formula & system & functional & remark & result \\
\hline
a free-standing (011) film of 4 cation layers cut from polar orthorhombic (Pca21) HfO2 & polar axis c, with 3 H2O taken up on each face and 1 × (H⁺ taken off on the positive face and H⁺ added on the negative face) per 37 Å² cell & one-shot HSE06 on r²SCAN+rVV10 orbitals and geometries & not checked against measurements; some molecules are loosely bound and turn easily; sensitive to the arrangement of H; the k-mesh can miss a band edge & electron affinity E_vac − EC (bulk EC, surface with positive bound polarization charge) 1.10 eV; electron affinity χ of the negatively poled surface, referenced to the bulk conduction band minimum 1.23 eV \\
freestanding (-101)-oriented monoclinic Hf₀.₅Zr₀.₅O₂ (P21/c) thin film with a thickness of 8 cation layers & Hf and Zr occupying alternate planes, -1.5% equibiaxial strain, adsorbate-free & HSE06 on r²SCAN+rVV10 geometries & not checked against measurements; the k-mesh can miss a band edge & χ (bulk CBM, two-surface average) 2.27 eV \\